Simulation summary

formula  symmetry  system  functional  remark  result
CoCrP2  P2_1/m, monoclinic  (001) surface plane, t_film = 5.8 Å  DFT (r2SCAN)  -  work function 5.35 eV
IrNi5  P-62m, hexagonal  (10-10) surface plane, t_film = 3.8 Å  DFT (LDA)  -  magnetic moment 0.59 μB/atom
CsGdMnSe3  Cmcm  I substituting for Se (next to 2 Mn), 1 in 18  HISS  not the ground state  computed widest gap near the Fermi level 2.184 eV; net spin moment of the cell 71 μB; largest spin moment on one atom 7.048 μB
ScGe2Sb3Te8  Cm, monoclinic  ultrathin sheet, 1L  r²SCAN+rVV10  doubtful  electron affinity 4.57 eV
Bi5SbSe2Te7  Cm, monoclinic  ultrathin sheet, 1L  rVV10  -  ionization potential 5.44 eV
TlSbO3  R-3, rhombohedral  neutral Sb self-interstitial (Sb_i), periodic cell with 30 atoms  DFT (r2SCAN)  -  largest shift of a host atom 1.984 Å
Mg3BN3  P4/mmm, tetragonal  Re substituting for Mg (Re_Mg) (4-fold site), 1 of 24 replaced  DFT (LDA)  doubtful: it includes the strain energy of another functional's geometry  substitution energy 4.02 eV
La2BiTe  I4_1/amd, tetragonal  (110) surface plane, t_film = 9.2 Å  DFT (r2SCAN)  -  mean distance to the nearest neighbour 3.211 Å; distance between the film's outermost nuclei 7.320 Å; shortest distance between two atoms 3.142 Å
Mn2Rh6B  Fm-3m, cubic  neutral B self-interstitial (B_i), periodic cell with 36 atoms  DFT (r2SCAN)  doubtful  net spin moment of the cell 33.83 μB
Zn2GeTe4  I-42m, tetragonal  (101) surface plane, t_film = 5.3 Å  DFT (PBEsol)  -  ionization potential 5.25 eV
Hf8C5N3  R-3m  neutral N vacancy, 32-atom cell, from the pure elements  PET-OMAD-S (machine-learned potential)  -  formation energy 4.04 eV
La2Pd6Al  P-3m1, trigonal  (10-10) surface plane, t_film = 14.9 Å  hybrid DFT (HSE06)  -  work function 3.16 eV